Simulation summary

Within evGW0@PBEsol, Hf2TeSH2Br2 in Pm is found to have an onset of strong absorption (10 per μm) of 2.948 eV, a reflectance at 589 nm of 23.20 %, a refractive index at 589 nm of 2.858, an extinction coefficient at 589 nm of 0.000, a refractive index at 193 nm of 2.358 and an extinction coefficient at 193 nm of 1.878.

Within r²SCAN, Sr$_{2}$MgAsPO$_{8}$ in R3m is found to have an onset of strong absorption (10 per μm) of 6.105 eV, a reflectance at 589 nm of 8.044 %, a refractive index at 589 nm of 1.792, an extinction coefficient at 589 nm of 0.000, a refractive index at 193 nm of 2.161 and an extinction coefficient at 193 nm of 0.211.

Within PBEsol, hexagonal strontium nickelate is found to have an onset of strong absorption (10 per μm) of 1.724 eV, a refractive index at 589 nm of 3.773 and an extinction coefficient at 193 nm of 1.027.

SbGaO$_{2}$Se in P4mm ((001) biaxial strain, ε = +0.75%) was studied in r2SCAN0, where its onset of strong absorption (10 per μm) equals 3.848 eV, its reflectance at 589 nm equals 20.82 %, its refractive index at 589 nm equals 2.678, its extinction coefficient at 589 nm equals 0.000, its refractive index at 193 nm equals 2.546 and its extinction coefficient at 193 nm equals 1.807.